Computed values

Q: What does hybrid DFT (HSE06) give for the (010) In2Ga3P2Sb3 surface in Cm (film 6.4 angstroms in thickness)?
A: The electron affinity is 4.47 eV.

Q: What does LAK give for a sheet of SnSSe in P6_3mc (thickness of 4 layers) (remark: doubtful)?
A: The electron affinity is 6.23 eV.

Q: What does TPSS give for the (100) In2GaP2As surface in I-4m2 (film 8.2 angstroms in thickness)?
A: The electron affinity is 3.88 eV.

Task: estimate the DFT (r2SCAN) result for the (110) La2Pd2O5 surface in P4_2/m (film 9.4 angstroms in thickness).
Answer: electron affinity 2.25 eV

Task: estimate the r2SCAN+D3(BJ)+SOC result for a sheet of RaGa2Br6 in R3 (thickness of 4 layers) (remark: doubtful).
Answer: electron affinity 3.49 eV

Q: What does DFT (LDA) give for a sheet of CoSbS3 in C2/m (thickness 1 layer)?
A: The electron affinity is 5.08 eV.

Q: What does DFT (r2SCAN) give for the (010) Cd2ZnTe3 surface in Cc (film 20.2 angstroms in thickness)?
A: The electron affinity is 3.88 eV.

Q: What does HSE12s give for the (100) surface of Ag2GeS2Se in Cmc21 (11.8 Å film)?
A: The electron affinity is 4.07 eV.

Q: What does r2SCAN+rVV10+SOC give for a sheet of ZrPtSe4 in C2/m (thickness of 2 layers)?
A: The electron affinity is 4.75 eV.

Task: estimate the DFT (r2SCAN) result for a (100) film of SrAl2Te4 (slab thickness of about 12 Å, indexed in the ordered cell, Te atoms nearest the surface replaced with Se).
Answer: electron affinity 3.31 eV

Q: What does rSCAN give for the (100) MgSbSe2I surface in C2/m (film 19.8 angstroms in thickness)?
A: The electron affinity is 4.55 eV.

Task: estimate the DFT (PBEsol) result for the (11-20) surface of CaAgF3 in R3c (11.9 Å film).
Answer: electron affinity 3.67 eV